Computed values

When Sc₂GeSb₂Se₇ (P3̄m1, No. 164) is calculated with rev-vdW-DF2, the formation energy is -0.84 eV/atom.

When shandite (Ni₃Pb₂S₂) is calculated with AM05, the formation energy is -0.28 eV/atom.

When La₂Co₃Cu₃ (Pmmm, No. 47) is calculated with LDA (remark: doubtful), the formation energy is 0.24 eV/atom.

When BaSrCuO3 (Imm2) is calculated with LDA, the formation energy is -2.28 eV/atom.

We ran r2SCAN on HfZrV₂Si₄ (Pmm2, No. 25) and found that its formation energy is -0.45 eV/atom.

When NaRbSn₂I₆ (P4/mmm, No. 123) is calculated with PBE, the formation energy is -0.88 eV/atom.

When HfPtSe4 (P2/m) is calculated with LDA (remark: doubtful: it includes the strain energy of another functional's geometry), the formation energy is -0.76 eV/atom.

When TaSiC₂ (P6₃mc, No. 186) is calculated with rSCAN (remark: doubtful: it includes the strain energy of another functional's geometry), the formation energy is 0.00 eV/atom.